Calculated properties

A neutral vacancy on the titanium sublattice (site 1 of 2) in Ti3C2O (space group C2/m, monoclinic) (36-atom simulation cell, with respect to the elemental phases) was studied in HSE06 hybrid DFT (remark: doubtful: it includes the strain energy of another functional's geometry), where its defect formation energy equals 4.70 eV.

A neutral vacancy on the selenium sublattice in CuAsSe (space group Pnma, orthorhombic) (24-atom simulation cell) was studied in r2SCAN meta-GGA, where its mean radial displacement of the defect's first coordination shell (positive outward) equals 0.283 Å and its max. displacement of host atoms equals 0.512 Å.

Within SevenNet-l3i5 (machine-learned potential), Y3InIr4O14 (space group R-3m, rhombohedral) is found to have a V/N of 12.2 A^3/atom.

Within DFT-LDA, the (110) surface of MgPtAs (space group F-43m) (10.7 Å film) is found to have a work function Φ of 4.28 eV.

Palladium replacing copper (site 1 of 4) in PtAg3Cu4 (space group Pmm2, orthorhombic) (doped with 6.25% palladium) was studied in r2SCAN meta-GGA, where its cell parameter a equals 3.917 Å, its b equals 3.946 Å, its cell length c equals 7.410 Å, its average distance from the dopant site to its 12 nearest neighbors equals 2.716 Å and its relative variation of the volume per atom equals 0.887 %.

Ti3HfCN3 (space group Pm-3m, cubic) was studied in mBEEF, where its N(E) within ~0.4 eV of EF equals 0.373 states/eV per atom.

Within HSE06 hybrid DFT, Be2Zr (space group Cmmm, orthorhombic) is found to have a calculated electronic band gap of 0.00 eV.

Within DFT-LDA, magnesium replacing platinum in sudovikovite (platinum(IV) selenide) (doped with 11.1% magnesium) is found to have a N(E) within ~0.4 eV of EF of 0.310 states/eV per atom.

The (11-20) surface of BiSF (space group P6_3mc, hexagonal) (6.0 Å slab) was studied in HISS (remark: doubtful: it includes the strain energy of another functional's geometry), where its surface energy σ equals 0.39 J/m2.

The (110) surface of V3W3N4 (space group P4mm, tetragonal) (4.1 Å slab) was studied in DFT (PBEsol), where its N(E) within ~0.2 eV of EF equals 0.707 states/eV per atom.

The (110) surface of AuAg4Sn (space group Amm2) (7.7 Å film) was studied in r2SCAN meta-GGA, where its calculated electronic band gap equals 0.00 eV.

Zr4ZnCdO (space group P-1, triclinic) was studied in r2SCAN meta-GGA, where its ΔHf equals -0.94 eV atom⁻¹.

Iron replacing manganese in Cu4MnTe4 (space group I-42m, tetragonal) (substitution level 1/4) was studied in DFT (PBEsol), where its N(E) within ~0.4 eV of EF equals 0.416 states/eV per atom, its spin polarization P close to the Fermi level equals 38.15 %, its M_tot per cell equals 13.09 μ_B and its maximum local spin moment equals 3.551 μ_B.

Tantalum replacing niobium in NbMoRuC (space group P-6m2, hexagonal) (substitution level 1/8) was studied in r2SCAN meta-GGA, where its cell parameter a equals 3.025 Å, its cell length c equals 13.44 Å, its average distance from the dopant site to its 3 nearest neighbors equals 2.154 Å and its relative variation of the volume per atom equals -0.022 %.

Within HSE06@PBE, the (11-20) surface of Li2S (space group P63/mmc) (3.9 Å film) is found to have a calculated smallest direct gap of 3.884 eV.

TiMo2W3PtAl (space group P1, triclinic) was studied in r2SCAN meta-GGA, where its theoretical density equals 13.58 g/cm^3, its mean nearest-neighbour distance equals 2.541 Å, its cell parameter a equals 4.971 Å, its b equals 4.978 Å, its cell length c equals 5.007 Å and its average distance d_avg from Mo to the 14 nearest atoms equals 2.898 Å.

In3Ga3PAs5 (space group Pm, monoclinic) was studied in HSE06 hybrid DFT, where its calculated width of the largest electronic gap close to EF equals 0.897 eV and its calculated E_LUMO − E_HOMO equals 0.897 eV.

Within HISS, ZnFePO5 (space group P-1, triclinic) is found to have a calculated width of the largest electronic gap close to EF of 4.465 eV, a calculated E_LUMO − E_HOMO of 4.465 eV and a maximum local spin moment of 4.172 μ_B.

Neutral antisite gallium on the phosphorus sublattice (next to 2 Ga and 2 In) in InGa2P3 (space group P2, monoclinic) (24-atom simulation cell, with respect to the elemental phases) was studied in HSE06 hybrid DFT (remark: doubtful: it includes the strain energy of another functional's geometry), where its defect formation energy equals 2.62 eV.

Within HSE06 hybrid DFT, germanium replacing indium (site 2 of 6) in In6NP3As2 (space group Pm, monoclinic) (substitution level 1/12) is found to have a calculated E_LUMO − E_HOMO of 0.000 eV.

A (11-20) film of Rh2CoAl (about 8 Å thick, with Ni for the outermost Al) was studied in HSE06 hybrid DFT (remark: doubtful), where its work function Φ equals 4.31 eV.

The (001) surface of Rb2SrSnTe4 (space group I-42m, tetragonal) (8.0 Å slab) was studied in PBEsol+D3(BJ), where its EA equals 4.11 eV.

Within DFT (PBEsol), the (001) surface of ScTaO4 (scandium orthotantalate) (space group P2_1, monoclinic) (10.3 Å slab) is found to have an EA of 1.26 eV.

A neutral Zr vacancy (next to 12 Co and 4 Zr) in Zr3NbCo8 (space group Cm) (36-atom cell, from the pure elements) was studied in PET-OMat-S (machine-learned potential), where its defect formation energy equals 1.38 eV.